Calculated properties

Formula & Space group & Functional & Result \\
\hline
SrPdCuZn2 & Imm2 & DFT-r2SCAN & resistivity–mean free path product along the worst axis 18.1 ×10⁻¹⁶ Ω m² \\
intermetallic Sr$_{6}$Zn$_{2}$In & Immm & DFT-r2SCAN & resistivity–mean free path product along the worst axis 45.8 ×10⁻¹⁶ Ω m²; transport spin polarization 14 % \\
EuPb$_{2}$AtF$_{5}$ & P4/nmm & DFT-r2SCAN & resistivity–mean free path product along the worst axis 476 ×10⁻¹⁶ Ω m²; transport spin polarization 5 % \\
intermetallic La$_{3}$Ga$_{2}$Sn$_{3}$ & Cmcm & DFT-r2SCAN & resistivity–mean free path product along the worst axis 36.9 ×10⁻¹⁶ Ω m² \\